First-principles data

## AlN(0001) with a full mixed monolayer on the first-layer Al atoms (75% OH, 25% H$_2$O), band of the wag of OH2 bonded to Al (the higher in wavenumber of 2 such; 2 modes per cell), cell covering 1.0 square nanometres
r²SCAN+rVV10 results
remark: the slab has an unscreened polarization field; noisy force constants
fraction of the band's vibrational character from the assigned motion: 71 %

## otherwise H-terminated Si(110), band of the bend of SiH bonded to Ge and two Si (mixed with the bend of SiH bonded to three Si; 2 modes per cell) at the reacting site after the step Cl* + H* → HCl(g) (at two bonded surface atoms (Si-Cl and Ge-H)), cell covering 1.3 square nanometres
r²SCAN+rVV10 results
remark: the product may have lower forms
fraction of the band's vibrational character from the assigned motion: 69 %

## (0001) surface of β-Si$_3$N$_4$ bearing 6.0 NH$_2$ and 6.0 NH per square nanometer, band of the bend of NH bonded to two Si (mixed with the antisymmetric Si-N stretch of NH bonded to two Si; one mode per cell) at the reacting site after the step N-H* + Hf(NMe2)4 → N-Hf(NMe2)3* + HNMe2, cell covering 1.5 square nanometres
r²SCAN+rVV10 results
remark: the product may have lower forms
fraction of the band's vibrational character from the assigned motion: 74 %

## bare α-quartz SiO2(0001), closed by siloxane bridges, band of the rock of CH3 bonded to C (mixed with the C-C stretch of CH3 bonded to C; the highest in wavenumber of 4 such; 4 modes per cell) at the reacting site after the step Hf(NEtMe)4 → Hf(NEtMe)3* + NEtMe*, cell covering 1.4 square nanometres
r²SCAN+rVV10 results
remark: the product may have lower forms
fraction of the band's vibrational character from the assigned motion: 42 %

## amorphous Al$_2$O$_3$ with 7.2 OH/nm², band of the bend of OH bonded to two Al (the 6th highest in wavenumber of 6 such; one mode per cell), cell covering 1.1 square nanometres
r²SCAN+rVV10 results
remark: one small patch, and a learned potential made the glass
fraction of the band's vibrational character from the assigned motion: 72 %

## pristine Ru(0001) slab, band of the skeletal bend at B bonded to two F and Ru (the higher in wavenumber of 2 such; one mode per cell) at the reacting site before the step F* + BF2* → BF3 (earlier: BF3 dissociates at its bond to F), cell covering 1.0 square nanometres
r²SCAN+rVV10 results
fraction of the band's vibrational character from the assigned motion: 62 %